Compound	Space group	Case	Method	Remark	Result
rhombohedral lanthanum aluminium oxide	R-3c, no. 167	Va_Al, spin-polarized, total moment 2 μB at charge state +1 and 1 μB at charge state 0, not the lowest-energy structure but a metastable one at charge state 0	HISS	the same atoms are lower as another defect; such values missed their lab check	Franck–Condon relaxation energy in charge state +1 after a vertical transition from charge state 0 1.34 eV; S (q = +1, from the q = 0 geometry) 45; ħΩ (charge +1, +1/0 configuration coordinate) 25 meV; Franck–Condon relaxation energy in charge state 0 after a vertical transition from charge state +1 1.66 eV; S (q = 0, from the q = +1 geometry) 53; ħΩ (charge 0, +1/0 configuration coordinate) 27 meV
zinc-blende Ge₀.₅Si₀.₅	-	Auᵢ	DD-RSH-CAM	a lower state may be missing; a less sure level; unreliable, as a larger cell changes the relaxation energy greatly; this method missed its lab check on levels	relaxation energy E_rel (hole capture, initial charge 0) 0.11 eV
diamond (carbon)	-	Cd_C, net spin moment: 1 μB for charge -1, 0 μB for charge -2	HSE06	such values missed their lab check	Franck–Condon relaxation energy in charge state -1 after a vertical transition from charge state -2 0.11 eV; S (q = -1, from the q = -2 geometry) 2.0; ħΩ (charge -1, -1/-2 configuration coordinate) 53 meV; Franck–Condon relaxation energy in charge state -2 after a vertical transition from charge state -1 0.11 eV; S (q = -2, from the q = -1 geometry) 2.0; ħΩ (charge -2, -1/-2 configuration coordinate) 53 meV
gallium mononitride (GaN)	-	(F_N + Hᵢ) complex, net spin moment: 0 μB for charge +3, 1 μB for charge +2	DD-r2SCAN	one charge is never the lowest (negative U); the pair isn't bound at some charges; from an extrapolated curve; such values missed their lab check	Franck–Condon relaxation energy in charge state +2 after a vertical transition from charge state +3 1.06 eV
rutile tin(IV) oxide	-	Ga_Sn, net spin moment: 1 μB for charge 0, 0 μB for charge -1	r2SCAN	from an extrapolated curve; such values missed their lab check	Franck–Condon relaxation energy in charge state 0 after a vertical transition from charge state -1 0.31 eV; S (q = 0, from the q = -1 geometry) 4.7
beta-trisilicon tetranitride	-	(Mg_Si + Si_N) complex, at the N site with 3 Si neighbors (average distance 1.74 Å), spin moment 0 μB in the +3 charge state and 1 μB in the +2 charge state	r2SCAN	it has rearranged away from the named sites; such values missed their lab check	Franck–Condon relaxation energy in charge state +3 after a vertical transition from charge state +2 0.94 eV; Franck–Condon relaxation energy in charge state +2 after a vertical transition from charge state +3 1.03 eV
germanium (Ge)	-	(Bi_Ge + Oᵢ) complex, net spin moment: 1 μB for charge 0, 0 μB for charge -1	HISS	one charge is never the lowest (negative U); the pair isn't bound at some charges; such values missed their lab check	Franck–Condon relaxation energy in charge state 0 after a vertical transition from charge state -1 0.33 eV; S (q = 0, from the q = -1 geometry) 33; ħΩ (charge 0, 0/-1 configuration coordinate) 10 meV; Franck–Condon relaxation energy in charge state -1 after a vertical transition from charge state 0 0.49 eV; S (q = -1, from the q = 0 geometry) 30; ħΩ (charge -1, 0/-1 configuration coordinate) 16 meV
zinc monoxide (ZnO)	-	Te_O, spin-polarized, total moment 0 μB at charge state +4 and 1 μB at charge state +3, not the lowest-energy structure but a metastable one at charge state +3	HISS	the same atoms are lower as another defect; a lower electronic state was found; one charge is never the lowest (negative U); an unsure charge correction; such values missed their lab check	Franck–Condon relaxation energy in charge state +4 after a vertical transition from charge state +3 2.19 eV; Franck–Condon relaxation energy in charge state +3 after a vertical transition from charge state +4 1.43 eV
4H-carborundum	-	(Cᵢ + Oᵢ) complex, net spin moment: 0 μB for charge +2, 1 μB for charge +1	HSE06	such values missed their lab check	Franck–Condon relaxation energy in charge state +2 after a vertical transition from charge state +1 0.43 eV; S (q = +2, from the q = +1 geometry) 5.4; ħΩ (charge +2, +2/+1 configuration coordinate) 74 meV; Franck–Condon relaxation energy in charge state +1 after a vertical transition from charge state +2 0.43 eV; S (q = +1, from the q = +2 geometry) 5.4; ħΩ (charge +1, +2/+1 configuration coordinate) 73 meV
polar orthorhombic hafnium(IV) oxide	Pca2₁, no. 29	Oᵢ, spin-polarized, total moment 0 μB at charge state +2 and 1 μB at charge state +1, not the lowest-energy structure but a metastable one at charge state +1	HSE06	a lower electronic state was found; one charge is never the lowest (negative U); such values missed their lab check	Franck–Condon relaxation energy in charge state +2 after a vertical transition from charge state +1 2.38 eV; S (q = +2, from the q = +1 geometry) 38; ħΩ (charge +2, +2/+1 configuration coordinate) 61 meV; Franck–Condon relaxation energy in charge state +1 after a vertical transition from charge state +2 3.46 eV; S (q = +1, from the q = +2 geometry) 98; ħΩ (charge +1, +2/+1 configuration coordinate) 34 meV
elemental silicon (Si)	-	(Se_Si + Fᵢ) complex, net spin moment: 0 μB for charge +1, 1 μB for charge 0	r2SCAN	it has rearranged away from the named sites; depends on the cell's size; such values missed their lab check	Franck–Condon relaxation energy in charge state +1 after a vertical transition from charge state 0 0.02 eV; S (q = +1, from the q = 0 geometry) 1.7; ħΩ (charge +1, +1/0 configuration coordinate) 10 meV; Franck–Condon relaxation energy in charge state 0 after a vertical transition from charge state +1 0.01 eV; S (q = 0, from the q = +1 geometry) 1.6; ħΩ (charge 0, +1/0 configuration coordinate) 9 meV
theta-Al2O3	C2/m	F on O's site, on the O site with 3 Al neighbours at a mean 1.79 Å, net spin 1 μB at charge 0 and 0 μB at charge -1, in a metastable form at charge -1	HISS	one charge is never the lowest (negative U); such values missed their lab check	Franck–Condon relaxation energy in charge state 0 after a vertical transition from charge state -1 2.05 eV; S (q = 0, from the q = -1 geometry) 46; ħΩ (charge 0, 0/-1 configuration coordinate) 40 meV; Franck–Condon relaxation energy in charge state -1 after a vertical transition from charge state 0 1.82 eV; S (q = -1, from the q = 0 geometry) 38; ħΩ (charge -1, 0/-1 configuration coordinate) 42 meV
aluminium nitride (AlN)	-	W_Al, net spin moment: 4 μB for charge -1, 5 μB for charge -2	r2SCAN	such values missed their lab check	Franck–Condon relaxation energy in charge state -1 after a vertical transition from charge state -2 1.04 eV; S (q = -1, from the q = -2 geometry) 45; ħΩ (charge -1, -1/-2 configuration coordinate) 19 meV; Franck–Condon relaxation energy in charge state -2 after a vertical transition from charge state -1 0.90 eV; S (q = -2, from the q = -1 geometry) 38; ħΩ (charge -2, -1/-2 configuration coordinate) 19 meV
bixbyite diindium trioxide	Ia-3, no. 206	(Mo_In + Hᵢ) complex, at the In site with 6 O neighbors (average distance 2.19 Å), spin moment 1 μB in the +3 charge state and 2 μB in the +2 charge state	DD-r2SCAN	a lower electronic state was found; the pair isn't bound at some charges; such values missed their lab check	Franck–Condon relaxation energy in charge state +3 after a vertical transition from charge state +2 1.08 eV; S (q = +3, from the q = +2 geometry) 22; ħΩ (charge +3, +3/+2 configuration coordinate) 45 meV; Franck–Condon relaxation energy in charge state +2 after a vertical transition from charge state +3 1.16 eV; S (q = +2, from the q = +3 geometry) 25; ħΩ (charge +2, +3/+2 configuration coordinate) 42 meV
hexagonal lanthanum sesquioxide	P-3m1, no. 164	Ni_La, net spin moment: 6 μB for charge +3, 5 μB for charge +2	HSE06	the same atoms are lower as another defect; the spin is unsure; from an extrapolated curve; such values missed their lab check	Franck–Condon relaxation energy in charge state +3 after a vertical transition from charge state +2 0.94 eV; S (q = +3, from the q = +2 geometry) 33
monoclinic gallium sesquioxide	-	Au_Ga, at the Ga site with 6 O neighbors (average distance 2.00 Å), spin moment 0 μB in the 0 charge state and 1 μB in the -1 charge state	HISS	such values missed their lab check	Franck–Condon relaxation energy in charge state 0 after a vertical transition from charge state -1 1.50 eV; S (q = 0, from the q = -1 geometry) 31; ħΩ (charge 0, 0/-1 configuration coordinate) 43 meV; Franck–Condon relaxation energy in charge state -1 after a vertical transition from charge state 0 1.56 eV; S (q = -1, from the q = 0 geometry) 38; ħΩ (charge -1, 0/-1 configuration coordinate) 37 meV
alpha-quartz silicon(IV) oxide	-	Ag_Si, net spin moment: 0 μB for charge -1, 1 μB for charge -2	HSE06	a lower electronic state was found; such values missed their lab check	Franck–Condon relaxation energy in charge state -1 after a vertical transition from charge state -2 1.17 eV; Franck–Condon relaxation energy in charge state -2 after a vertical transition from charge state -1 1.54 eV
rutile germanium(IV) oxide	P4₂/mnm, no. 136	Cr_Ge, net spin moment: 1 μB for charge +1, 2 μB for charge 0	DD-r2SCAN	a lower electronic state was found; such values missed their lab check	Franck–Condon relaxation energy in charge state +1 after a vertical transition from charge state 0 0.76 eV; S (q = +1, from the q = 0 geometry) 10; ħΩ (charge +1, +1/0 configuration coordinate) 65 meV; Franck–Condon relaxation energy in charge state 0 after a vertical transition from charge state +1 0.81 eV; S (q = 0, from the q = +1 geometry) 11; ħΩ (charge 0, +1/0 configuration coordinate) 68 meV
zinc-blende CdTe	F-43m	Re on Cd's site, net spin 4 μB at charge +1 and 5 μB at charge 0, in a metastable form at charge +1	r2SCAN	such values missed their lab check	Franck–Condon relaxation energy in charge state +1 after a vertical transition from charge state 0 0.25 eV; S (q = +1, from the q = 0 geometry) 34; ħΩ (charge +1, +1/0 configuration coordinate) 7 meV; Franck–Condon relaxation energy in charge state 0 after a vertical transition from charge state +1 0.29 eV; S (q = 0, from the q = +1 geometry) 38; ħΩ (charge 0, +1/0 configuration coordinate) 7 meV
MgO	Fm-3m	Ga on Mg's site, net spin 1 μB at charge 0 and 0 μB at charge -1	DD-r2SCAN	one charge is never the lowest (negative U); such values missed their lab check	Franck–Condon relaxation energy in charge state 0 after a vertical transition from charge state -1 1.57 eV; S (q = 0, from the q = -1 geometry) 23; ħΩ (charge 0, 0/-1 configuration coordinate) 64 meV; Franck–Condon relaxation energy in charge state -1 after a vertical transition from charge state 0 1.53 eV; S (q = -1, from the q = 0 geometry) 21; ħΩ (charge -1, 0/-1 configuration coordinate) 68 meV
zinc-blende GaP	F-43m	Cu on Ga's site, net spin 2 μB at charge 0 and 1 μB at charge -1	r2SCAN	such values missed their lab check	Franck–Condon relaxation energy in charge state 0 after a vertical transition from charge state -1 0.07 eV; S (q = 0, from the q = -1 geometry) 3.6; ħΩ (charge 0, 0/-1 configuration coordinate) 16 meV; Franck–Condon relaxation energy in charge state -1 after a vertical transition from charge state 0 0.08 eV; S (q = -1, from the q = 0 geometry) 3.9; ħΩ (charge -1, 0/-1 configuration coordinate) 17 meV
indium gallium zinc oxide (InGaZnO₄)	P2/m, no. 10	(Li_Zn + Li_Zn) complex, cation-ordered structure, total magnetic moment 1 μB for q = +1 and 0 μB for q = 0	HISS	from an extrapolated curve; such values missed their lab check	Franck–Condon relaxation energy in charge state +1 after a vertical transition from charge state 0 1.50 eV; S (q = +1, from the q = 0 geometry) 54
ordered Hf₀.₅Zr₀.₅O₂	Pc, no. 7	Ta_Hf, net spin moment: 1 μB for charge -2, 0 μB for charge -3	HISS	one charge is never the lowest (negative U); a lower electronic state was found; such values missed their lab check	Franck–Condon relaxation energy in charge state -2 after a vertical transition from charge state -3 1.27 eV; S (q = -2, from the q = -3 geometry) 45; ħΩ (charge -2, -2/-3 configuration coordinate) 24 meV; Franck–Condon relaxation energy in charge state -3 after a vertical transition from charge state -2 1.29 eV; S (q = -3, from the q = -2 geometry) 60; ħΩ (charge -3, -2/-3 configuration coordinate) 18 meV
anatase (titanium(IV) oxide)	-	Mn_Ti, net spin moment: 4 μB for charge -1, 5 μB for charge -2	HSE06	from an extrapolated curve; such values missed their lab check	Franck–Condon relaxation energy in charge state -2 after a vertical transition from charge state -1 1.29 eV; S (q = -2, from the q = -1 geometry) 31